Q: What does HSE give for PdIn2 in I4/mcm, No. 140 (-1.6% biaxial strain in the (100) plane)?
A: The V/N is 20.5 A^3/atom.